Simulation summary

DFT-LDA gives a (010)-oriented surface of orthorhombic bismuth selenoiodide (BiSeI) (Pnma) (4.2 Å thick film) (remark: doubtful: it includes the strain energy of another functional's geometry) a γ_surf of 0.31 J/m².

DFT-LDA predicts that rhombohedral Sc₃PO₇ (R3m) (remark: doubtful) has an average electron effective mass of 4.79 m₀.

DFT (PBEsol) gives a (11-20)-oriented surface of rhombohedral CaHfO₂F₂ (R3m) (7.4 Å thick film) a γ_surf of 0.90 J/m².

DFT (PBEsol) predicts that a tin dopant on a bismuth site in half-Heusler MgCuBi (F-43m) (1/8 substitution) (remark: doubtful) has a substitution energy of -0.26 eV.